Relaxed structures from a DFT study of the reaction OH* + HCOOH → O2CH* + H2O (surface group's replacement) on hydroxylated β-Ga2O3(010), with 5.8 terminal OH and 5.8 bridging OH per nm²

They can include metastable forms and reference structures, such as a clean host or a free molecule. Learned potentials proposed many of the starting structures, and made any amorphous part.

A slab (CGa48H32O89), relaxed in r2SCAN+rVV10 with the first 64 atoms held:
170
Lattice="11.595 0 0 -2.9132 11.8541 0 0 0 27.5" pbc="T T F"
H 0.086 2.013 6
H 5.876 2.017 6.003
H 3.481 5.823 6.08
H 9.279 5.826 6.08
H 0.776 6.104 6.14
H 6.575 6.106 6.142
H 3.143 9.469 6.338
H 8.938 9.467 6.337
O 2.661 6.245 6.365
O 8.458 6.245 6.366
O -0.102 5.953 6.536
O 5.697 5.956 6.537
O 2.764 10.25 6.752
O 8.56 10.249 6.751
O -0.211 1.915 6.909
O 5.583 1.913 6.912
H -0.789 7.461 7.334
H 5.008 7.463 7.335
H 4.661 0.448 7.402
H 10.461 0.448 7.402
H -1.98 11.414 7.382
H 3.818 11.414 7.382
H 4.384 3.201 7.571
H 10.173 3.206 7.567
Ga 0.117 4.928 8.009
Ga 5.914 4.929 8.009
Ga 2.827 6.977 7.999
Ga 8.624 6.977 8
O 1.466 0.061 8.066
O 7.263 0.061 8.067
O -1.32 7.886 8.054
O 4.477 7.888 8.054
O 1.3 11.826 8.139
O 7.098 11.827 8.137
O 1.547 3.789 8.156
O 7.344 3.789 8.156
O 4.306 3.982 8.152
O 10.102 3.982 8.155
O 1.374 8.075 8.207
O 7.172 8.075 8.207
Ga 1.709 9.922 8.244
Ga 7.506 9.922 8.243
Ga 1.116 1.959 8.26
Ga 6.912 1.959 8.261
Ga 2.921 4.041 9.534
Ga 8.717 4.042 9.535
Ga 4.236 1.048 9.645
Ga 10.034 1.049 9.644
O 2.686 2.036 9.598
O 8.483 2.036 9.598
O 0.06 5.902 9.586
O 5.857 5.903 9.587
O 2.857 5.961 9.554
O 8.654 5.961 9.555
Ga -0.029 7.827 9.558
Ga 5.768 7.827 9.558
O 0.17 9.835 9.603
O 5.967 9.835 9.604
Ga -1.381 10.825 9.586
Ga 4.416 10.825 9.586
O 2.834 9.941 9.747
O 8.632 9.941 9.747
O 0.026 1.931 9.768
O 5.823 1.93 9.769
O 9.947 3.982 11.049
O -1.291 7.881 11.042
O 4.507 7.878 11.05
O 1.544 3.849 11.133
O 7.335 3.856 11.133
O 4.152 3.983 11.051
Ga -0.033 4.839 11.072
Ga 5.759 4.852 11.086
Ga 2.897 7.003 11.067
Ga 8.697 7.006 11.07
O 1.329 8.012 11.136
O 7.127 8.011 11.143
O 4.279 0.044 11.186
O 10.069 0.048 11.186
Ga 1.331 1.871 11.219
Ga 7.124 1.876 11.216
Ga 1.547 9.988 11.208
Ga 7.346 9.991 11.21
O -1.402 11.814 11.155
O 4.394 11.819 11.151
Ga 2.988 4.039 12.571
Ga 8.777 4.055 12.562
O 0.053 5.898 12.576
O 5.839 5.903 12.602
O 2.83 5.963 12.584
O 8.612 5.969 12.591
Ga -0.126 7.815 12.569
Ga 5.67 7.817 12.578
O 0.089 9.804 12.644
O 5.892 9.794 12.64
Ga 4.35 1.059 12.728
Ga 10.15 1.076 12.722
O 0.175 1.918 12.741
O 5.96 1.933 12.742
O 2.778 2.051 12.65
O 8.569 2.069 12.652
O 2.711 9.928 12.736
O 8.505 9.94 12.745
Ga -1.479 10.815 12.711
Ga 4.321 10.805 12.696
O 4.29 3.979 14.013
O 10.081 4.015 14.006
O -1.415 7.853 14.024
Ga 0.088 4.885 14.097
Ga 5.857 4.895 14.138
Ga 2.799 6.983 14.111
Ga 8.604 6.958 14.139
O 4.393 7.864 14.068
O 1.234 7.951 14.145
O 10.074 0.049 14.243
Ga 7.206 1.905 14.228
O 1.626 3.876 14.161
O 7.425 3.923 14.167
O 7.046 7.943 14.186
Ga 1.438 9.952 14.218
Ga 7.246 9.98 14.225
O 4.373 11.83 14.23
O 4.283 0.026 14.251
Ga 1.425 1.89 14.257
O -1.425 11.824 14.265
Ga 3.205 3.992 15.541
Ga 8.986 4.001 15.513
Ga -0.302 7.85 15.542
Ga 5.553 7.859 15.542
O 5.84 9.73 15.547
O 2.828 2.147 15.622
O 8.573 2.163 15.618
O 2.81 5.864 15.567
O 0.087 5.953 15.616
O 0.054 9.694 15.594
O 0.042 1.957 15.66
O 5.892 1.965 15.733
O 8.617 5.893 15.68
O 5.809 5.953 15.668
O 2.77 9.836 15.698
O 8.537 9.909 15.738
Ga 4.254 1.015 15.819
Ga 10.012 1.039 15.807
Ga -1.396 10.8 15.813
Ga 4.383 10.802 15.774
H -0.018 2.74 16.237
H -0.373 5.47 16.343
H 6.46 1.608 16.447
H 5.286 5.453 16.364
H 2.856 6.373 16.433
H 9.141 6.405 16.366
H 2.227 10.127 16.457
H 7.999 10.307 16.462
O 10.305 4.037 16.865
O 4.265 4.316 17.028
O -1.392 7.523 17.008
O 4.447 0.015 17.312
O 10.183 0.003 17.277
O 4.371 11.81 17.283
H 4.677 3.539 17.413
O 5.095 7.935 17.394
H -1.747 8.299 17.45
O -1.221 11.526 17.448
O 2.928 7.344 17.648
H 0.896 0.136 17.729
H 0.649 11.719 17.693
H 3.51 11.724 17.722
H 6.404 11.726 17.691
H 10.01 4.046 17.779
C 4.009 7.762 18.059
H 4.106 8.05 19.118

A slab (CGa48H32O89), relaxed in r2SCAN+rVV10 with the first 64 atoms held:
170
Lattice="11.595 0 0 -2.9132 11.8541 0 0 0 27.5" pbc="T T F"
H 0.086 2.013 6
H 5.876 2.017 6.003
H 3.481 5.823 6.08
H 9.279 5.826 6.08
H 0.776 6.104 6.14
H 6.575 6.106 6.142
H 3.143 9.469 6.338
H 8.938 9.467 6.337
O 2.661 6.245 6.365
O 8.458 6.245 6.366
O -0.102 5.953 6.536
O 5.697 5.956 6.537
O 2.764 10.25 6.752
O 8.56 10.249 6.751
O -0.211 1.915 6.909
O 5.583 1.913 6.912
H -0.789 7.461 7.334
H 5.008 7.463 7.335
H 4.661 0.448 7.402
H 10.461 0.448 7.402
H -1.98 11.414 7.382
H 3.818 11.414 7.382
H 4.384 3.201 7.571
H 10.173 3.206 7.567
Ga 0.117 4.928 8.009
Ga 5.914 4.929 8.009
Ga 2.827 6.977 7.999
Ga 8.624 6.977 8
O 1.466 0.061 8.066
O 7.263 0.061 8.067
O -1.32 7.886 8.054
O 4.477 7.888 8.054
O 1.3 11.826 8.139
O 7.098 11.827 8.137
O 1.547 3.789 8.156
O 7.344 3.789 8.156
O 4.306 3.982 8.152
O 10.102 3.982 8.155
O 1.374 8.075 8.207
O 7.172 8.075 8.207
Ga 1.709 9.922 8.244
Ga 7.506 9.922 8.243
Ga 1.116 1.959 8.26
Ga 6.912 1.959 8.261
Ga 2.921 4.041 9.534
Ga 8.717 4.042 9.535
Ga 4.236 1.048 9.645
Ga 10.034 1.049 9.644
O 2.686 2.036 9.598
O 8.483 2.036 9.598
O 0.06 5.902 9.586
O 5.857 5.903 9.587
O 2.857 5.961 9.554
O 8.654 5.961 9.555
Ga -0.029 7.827 9.558
Ga 5.768 7.827 9.558
O 0.17 9.835 9.603
O 5.967 9.835 9.604
Ga -1.381 10.825 9.586
Ga 4.416 10.825 9.586
O 2.834 9.941 9.747
O 8.632 9.941 9.747
O 0.026 1.931 9.768
O 5.823 1.93 9.769
O 4.147 3.985 11.05
O 9.948 3.973 11.046
O -1.29 7.88 11.04
O 7.337 3.848 11.129
O 1.543 3.852 11.133
Ga -0.039 4.836 11.067
Ga 5.762 4.841 11.07
Ga 2.899 6.997 11.078
Ga 8.695 7.008 11.07
O 4.506 7.876 11.052
O 1.332 8.011 11.137
O 7.126 8.012 11.14
O 4.277 0.047 11.189
O 10.072 0.049 11.186
Ga 1.332 1.868 11.218
Ga 7.125 1.868 11.22
Ga 1.554 9.991 11.213
Ga 7.343 9.991 11.209
O -1.4 11.813 11.156
O 4.394 11.813 11.158
Ga 2.976 4.049 12.56
Ga 8.777 4.04 12.558
O 0.056 5.898 12.568
O 5.845 5.899 12.575
O 2.828 5.974 12.613
O 8.616 5.955 12.581
Ga -0.115 7.813 12.562
Ga 5.668 7.818 12.583
O 0.094 9.798 12.647
O 5.888 9.797 12.64
Ga 4.349 1.068 12.731
Ga 10.149 1.074 12.724
O 0.171 1.928 12.736
O 5.964 1.928 12.739
O 2.77 2.061 12.656
O 8.569 2.062 12.655
O 2.714 9.924 12.746
O 8.504 9.944 12.74
Ga -1.475 10.81 12.711
Ga 4.32 10.813 12.717
O 4.274 3.993 14.001
O 10.085 4.015 14.001
O -1.405 7.839 14.009
Ga 0.079 4.9 14.094
Ga 5.862 4.875 14.083
Ga 8.617 6.94 14.129
O 4.443 7.826 14.1
O 4.26 0.027 14.247
O 10.062 0.05 14.245
O 1.627 3.905 14.176
O 7.426 3.907 14.162
Ga 2.833 6.995 14.151
O 1.251 7.94 14.164
O 7.074 7.938 14.155
Ga 1.435 9.954 14.227
Ga 7.242 9.985 14.217
Ga 1.396 1.886 14.256
Ga 7.201 1.892 14.256
O -1.441 11.821 14.263
O 4.344 11.83 14.264
Ga 3.184 3.967 15.505
Ga 8.999 3.993 15.512
Ga -0.315 7.851 15.537
O 5.834 9.729 15.525
O 0.006 1.967 15.637
O 5.797 1.978 15.629
O 2.767 2.142 15.633
O 8.566 2.168 15.634
O 5.829 5.904 15.619
O 0.097 5.956 15.621
Ga 5.683 7.849 15.565
O 0.033 9.693 15.588
O 2.828 5.876 15.668
O 8.626 5.878 15.669
O 2.732 9.863 15.711
O 8.536 9.884 15.725
Ga 4.202 1.006 15.817
Ga 9.992 1.022 15.823
Ga -1.415 10.8 15.815
Ga 4.373 10.777 15.805
H -0.044 2.742 16.226
H 5.762 2.745 16.224
H -0.376 5.466 16.338
H 5.407 5.408 16.356
H 3.28 6.298 16.418
H 9.15 6.399 16.357
H 2.208 10.199 16.469
H 7.994 10.246 16.462
O 10.322 4.047 16.868
O 4.438 4.067 16.918
O -1.412 7.509 16.998
O 4.418 7.717 17.199
O 4.425 0.018 17.307
O 10.216 0.005 17.294
H -1.892 8.266 17.348
O -1.261 11.544 17.442
O 4.535 11.534 17.427
O 6.586 7.847 17.487
H 6.605 0.038 17.732
H 0.815 0.078 17.727
H 0.635 11.711 17.699
H 6.427 11.696 17.686
H 4.139 3.771 17.781
H 10.016 4.048 17.778
C 5.435 7.78 17.966
H 5.279 7.776 19.051
